Calculated properties

compound, space group, case, functional, remark, result
amorphous SiOₓ with x = 1.75 (modelled as Si40O70), -, "reaction Si-O + HCl → Si-Cl + H-O of one molecule with one Si-O bond, lowest found in a search over such bonds", rev-vdW-DF2 on r²SCAN+rVV10 geometries, the same calculation in r2SCAN+rVV10 missed its lab check on reaction energies; the glass is a bond-switching model, "net reaction energy E_rxn (reference: molecule in vacuum and empty glass matrix, negative values favorable) -0.16 eV"
amorphous In-Ga-Zn oxide (In:Ga:Zn = 3:2:1), -, "O atom (bonded to 1 In and 2 Ga; 3.15 Å from the defect) at an O vacancy holding one H (charge -1; as H on metal; the missing O was bonded to 2 In, 1 Ga and 1 Zn; nearest metals Ga at 1.9 Å, Zn at 2.1 Å, In at 2.2 Å, In at 2.4 Å and In at 3.6 Å)", r2SCAN, "not checked against measurements; a learned potential made the glass; it may ionize in a larger cell; metals trap two of the electrons, and in HSE06 such forms are almost never as stable as charge +1; without the cell's charged background, about 0.2 eV higher per unit of positive charge; with the core hole its sign may differ", initial-state contribution to the O 1s binding energy shift from the average over O atoms in the defect-free film -0.21 eV; defect-induced initial-state shift in the O 1s binding energy of the same atom -0.02 eV
amorphous In-Ga-Zn oxide (In:Ga:Zn = 2:1:3), -, "Zn atom (bonded to 4 O; 3.96 Å from the defect) at interstitial H (charge +1; as a hydroxyl; nearest metals In at 2.7 Å, In at 2.8 Å, Zn at 2.8 Å, Zn at 2.8 Å and Ga at 3.1 Å)", r2SCAN, such values missed their lab check; a learned potential made the glass; includes a lasting rearrangement of the glass, ⁶⁷Zn C_Q 17.1 MHz; quadrupole asymmetry parameter η 0.52
β-gallium(III) oxide, "C2/m, monoclinic", "oxygen vacancy next to zinc at the gallium position, charge -1, on the O site with 3 Ga at 1.84 to 1.94 Å and the Ga site with 6 O at 1.94 to 2.07 Å, atom: Ga with 3 O at 1.89 to 1.94 Å and 1 Ga at 2.49 Å, 1.6 Å from the defect", r2SCAN, the vacancy's electrons may be shared out unevenly, ground-state q_Bader(Ga) 1.31 e; defect-induced change in the Bader charge on gallium -0.60 e